Compound & Symmetry & Case & Method & Bulk density of states at the Fermi energy [states/(eV atom)] \\
\hline
Al3Zr & I4/mmm & D023 structure & PBEsol on rescaled r2SCAN geometries & 0.256 \\
Nb$_3$Al & Pm$\bar{3}$n, #223 & - & r2SCAN & 1.75 \\